Q: What does r²SCAN give for CSnZr₃ (space group Cmcm)?
A: The volume per atom is 19.0 A^3/atom.

Task: estimate the r2SCAN+rVV10 result for ordered ZnSnSb₀.₅P₁.₅ (space group C2).
Answer: formation energy -0.19 eV/atom

Q: What does r2SCAN+rVV10 give for the (001) surface of Ca2PrZn (space group I4/mmm)?
A: The surface energy σ is 0.64 J/m^2.

Task: estimate the r2SCAN, for the best-conducting or the mean polarisation result for CdErGa (space group P6̄2m) (remark: above a zero of ε1 at 0.31 eV that is too damped to count).
Answer: ħω_p of the lowest plasmon (most conductive polarisation or polarisation average) 12.42 eV

Task: estimate the HSE result for PdSi₆₄ (space group P4̄3m).
Answer: theoretical band gap 1.12 eV

Q: What does Boltzmann equation in r2SCAN+rVV10 give for Ge₂Te₃ (space group C2/m) (temperature: 300)?
A: The lattice thermal conductivity (κxx + κyy + κzz)/3 at room temperature (r2SCAN, BTE) is 0.64 W/m·K, the worst-direction phonon thermal conductivity kph at room temperature (Boltzmann transport, r2SCAN) is 0.34 W/m·K, the max-to-min anisotropy ratio of the phonon thermal conductivity at room temperature from r²SCAN BTE calculations is 2.57, the r2SCAN average phonon linewidth-to-frequency ratio at room temperature is 2.4 % and the wave-like tunneling fraction of the lattice thermal conductivity at room temperature calculated with r2SCAN is 11.07 %.

Q: What does r²SCAN give for the (101) surface of Sr2ZnIrO6 (space group I4/m)?
A: The surface energy σ is 1.06 J/m^2.

Task: estimate the r²SCAN result for NiB (space group Cmcm).
Answer: r2SCAN resistivity of a square wire of width 8 nm at room temperature, including any spin-orbit correction 20.6 μΩ-cm, electron Drude lifetime τD at room temperature from r2SCAN, with spin–orbit correction if any 19.5 fs, phonon-limited resistivity at 77 K from the Ziman formula (r2SCAN, including any spin-orbit correction) 0.83 μΩ-cm, unscreened plasma frequency (r2SCAN, spin-orbit corrected where applicable) 5.11 eV, r2SCAN phonon-limited temperature coefficient of resistivity α at room temperature with any correction for spin-orbit coupling 0.436 % per K and resistivity anisotropy ρ_max/ρ_min 1.43

Q: What does r²SCAN give for a (102)-oriented surface of As₂Ba₂MnO₂Zn₂ (space group I4/mmm)?
A: The surface energy σ is 0.76 J/m^2.

Task: estimate the derived from AMSET without the carriers' screening of phonons (r2SCAN's bands fitted to HSE06's, with spin-orbit coupling), and from the phonons' Boltzmann equation (r2SCAN+rVV10) result for As₂Ca₄S (space group I4̄2d).
Answer: p-type zT_max at room temperature using the computed κ_lat 0.0327

Q: What does phonons alone in PBEsol, at 300 K give for Er₆LiS₈ (space group Fm3̄m)?
A: The electron λ_mfp(300 K) is 11.6 nm.

Q: What does Meep, on r2SCAN give for Fe₅Ge (space group P3̄m1)?
A: The extinction ratio of the wire grid at 365 nm is 32.1 dB and the TM transmittance of the wire-grid polarizer at 365 nm is 66 %.

Task: estimate the r²SCAN result for Sc2TeO6 (space group P42/mnm) (temperature: 300).
Answer: r2SCAN-BTE phonon thermal conductivity at room temperature, maximised over all directions 18.71 W/m·K, isotropic average of the lattice thermal conductivity tensor at room temperature without isotopic disorder (phonon Boltzmann equation, r2SCAN meta-GGA) 18.57 W/m·K, proportion of heat-carrying phonon scattering due to four-phonon interactions in an r2SCAN BTE calculation at room temperature 3.1 %, r2SCAN BTE mean free path Λ50 at 50% thermal conductivity accumulation at room temperature 70.6 nm, lattice thermal conductivity along the a axis at room temperature from the Boltzmann transport equation with r2SCAN 18.11 W/m·K and b-axis κl at room temperature obtained by solving the BTE with the r²SCAN functional 18.11 W/m·K

Task: estimate the r²SCAN result for Ba2IrAu (space group P-3m1).
Answer: shear modulus G 16 GPa and Young's modulus of elasticity 44 GPa

Task: estimate the r²SCAN result for Ni₄ScZn₈ (space group I4/mmm).
Answer: K0 129 GPa

Q: What does G0W0@r2SCAN, with spin-orbit coupling where it matters, averaged at 300 K, over all directions give for Cd2TeSe (space group P-4m2)?
A: The direction-averaged hole mass from G0W0 is 0.507 m_e.

Q: What does Meep, on r2SCAN with the gap of HSE06 give for F₃MoNa₃O₃ (space group R3)?
A: The zone efficiency of a planar lens at 532 nm is 13.4 %.

Task: estimate the r2SCAN+D4 result for GeSeS (space group P21/c).
Answer: volume per atom 26.5 A^3/atom

Task: estimate the AMSET without the carriers' screening of phonons (r2SCAN's bands fitted to HSE06's, with spin-orbit coupling) result for AuSbSe (space group Pca2₁).
Answer: ratio of POP to total scattering rate for electrons in the pristine crystal at T = 600 K 92 %, AMSET n-type PF_best/PF_worst at 600 K and the optimal doping for the best axis 1.7, AMSET power factor at 600 K and optimal electron doping along the most favourable axis 48.1 μW/(cm K²), n-type electrical conductivity from AMSET at a carrier density of 10¹⁹ cm⁻³ and T = 600 K 307 S/cm and AMSET carrier mobility at an n-type doping level of 10¹⁹ cm⁻³ and T = 600 K 192 cm² V⁻¹ s⁻¹

Task: estimate the r2SCAN+U, with HSE06's ε∞ result for double perovskite MnNiO₆Y₂.
Answer: low-frequency dielectric constant 16.7

Task: estimate the r2SCAN+rVV10 result for a (001)-oriented surface of In₂SeSn (space group I4̄2d).
Answer: surface energy σ 0.59 J/m^2

Task: estimate the r²SCAN result for AsGaGd₂O₇ (space group Imma).
Answer: theoretical band gap 2.97 eV

Task: estimate the r²SCAN result for Au₃Ga₄Sr (space group P4/mmm).
Answer: formation energy -0.48 eV/atom

Q: What does r²SCAN give for BaMg₂O₃ (space group C2/m)?
A: The theoretical smallest direct gap is 3.51 eV.